Calculated properties

[r2SCAN] amorphous InZnO_x (In/Zn = 1/3), O atom (bonded to 3 In and 1 Zn; 2.50 Å from the defect) at an O vacancy holding two H (charge +2; as one H on metal and a hydroxyl; the missing O was bonded to 1 In and 3 Zn; nearest metals In at 1.9 Å, Zn at 2.2 Å, Zn at 2.2 Å, Zn at 2.3 Å and In at 3.3 Å) (remark: such values missed their lab check; a learned potential made the glass): quadrupole coupling C_Q of ¹⁷O = 3.13 MHz, field-gradient asymmetry η = 0.56
[r2SCAN on HSE06 geometries] ZnO, nitrogen replacing oxygen adjacent to silver replacing zinc (NO–AgZn), charge +2, spin 1, about Cs symmetry, nucleus: N with 1 O at 1.26 Å, 1 Zn at 2.05 Å and 1 Ag at 2.13 Å, part of the defect and with the most spin (remark: in a test radical the isotropic part was over 25% off the all-electron value): isotropic ¹⁴N hyperfine coupling a = 35.4 MHz, axial ¹⁴N hyperfine coupling b (A∥ = a + 2b) = -15.8 MHz
[r2SCAN+rVV10//rev-vdW-DF2] reaction 2 MoH2Cp2(g) + (CH3)3CNH2(g) → Mo2N(s) + 61/14 CpH(g) + 31/14 CH4(g) (remark: this method missed its lab check, putting depositions too far uphill): electronic reaction energy = 0.07 eV, reaction free energy with each gas at 1 bar (200 °C) = -2.78 eV, reaction free energy with each gas at 1 bar (300 °C) = -3.35 eV, reaction free energy with each gas at 1 bar (400 °C) = -3.91 eV
[rev-vdW-DF2] outward diffusion of F at the W(110) surface, the most weakly bound atom of an adsorbed layer of 10.5 F atoms/nm² (6 per cell), with the others left on the surface, from its most stable site up to 2.15 Å deep to that on the surface (remark: not checked against measurements; the saddle leads to a state with another adatom moved): overall barrier (without zero-point energy) = 0.12 eV, zero-point correction to the barrier = -0.02 eV, rate prefactor (300 °C) = 5.9e+12 s⁻¹